With r2SCAN+rVV10, we obtain for substitutional Cl in rhombohedral graphite (carbon) in #166 (site fraction 1/50) (remark: doubtful: a reported test of magnetic order or of stability may not show what is said of it) a substitutional energy of 8.41 eV.
With DFT-r2SCAN, we obtain for a P substitutional on S in Y4SeS2 in #166 (site fraction 1/8) a substitutional energy of 0.63 eV.
With SevenNet-0 (machine-learned potential), we obtain for a Mn substitutional on Fe in ScFe4Ga intermetallic in #216 (site fraction 1/16) a substitutional energy of 0.21 eV.
Calculations on V substituting for Mn (site 1 of 4) in Mn in I-43m (1 in 29) with DFT-r2SCAN (remark: doubtful) yield a substitutional energy of 0.86 eV.